Calculated properties

Crystal	Space group	Case	Method	E_vac − EF [eV]	experiment
TiSi₂	-	thin film exposing the (001) face, slab thickness of about 11 Å	DFT (PBEsol)	3.75	-
TiTaSi₄	C2/m	(100) facet, 20.4 Å thick layer	DFT (r2SCAN)	4.38	-
CrB-type TaB	-	(001) facet, 6.3 Å thick layer	DFT (PBE)	3.65	TaB (Cmcm): work function 2.9 eV
low-temperature Ni₃Sn₂	-	(100) facet, 14.1 Å thick layer	DFT-LDA	4.70	-
ZnCdO₂	-	thin film exposing the (110) face, approximately 9 Å thick, {100} in cubic notation	DFT (PBE)	4.83	-
CoAg	P6̄m2	(112̄0) facet, 4.1 Å thick layer	DFT (PBE)	4.38	-
fluorite-type CoSi2	Fm-3m	(110) surface, 11.4 Å film	DFT (PBEsol)	4.93	CoSi2 (Fm-3m): work function 4.4 eV (approximate mid-value of reported values)
alpha-MoSi2	I4/mmm	(001) surface, 11.7 Å film	DFT-LDA	4.67	MoSi2 (I4/mmm): work function 4.5 eV (approximate mid-value of reported values)
SiC	Cm	(010) facet, 4.2 Å thick layer	DFT (PBE)	4.35	SiC (phase not stated): work function 3.5 eV (apparent (Richardson) work function, thermionic emission)
NbAs	I41md	(100) surface, 5.2 Å film	DFT (PBEsol)	4.60	-
CoAs	Pnma	(010) surface, 6.9 Å film	DFT (PBEsol)	4.94	-
NbMo₂	Fmmm	(010) facet, 6.8 Å thick layer	DFT (PBE)	4.28	-